DFT results

According to r2SCAN, an In atom (bonded to 6 O; 2.97 Å from the defect) at interstitial H (charge +1; as a hydroxyl; nearest metals Zn at 2.4 Å, Zn at 2.4 Å, In at 2.5 Å, Ga at 2.6 Å and Ga at 2.9 Å) in amorphous phase of InGaZnO₄ (3 K/ps quench) (remark: not checked against measurements; a learned potential made the glass; includes a lasting rearrangement of the glass; without the cell's charged background, about 0.2 eV higher per unit of positive charge; with the core hole its sign may differ) has an initial-state In 1s binding-energy shift (relative to its element's mean in the defect-free film) of -0.43 eV and an initial-state In 1s binding-energy shift (relative to the same atom without the defect) of 0.07 eV.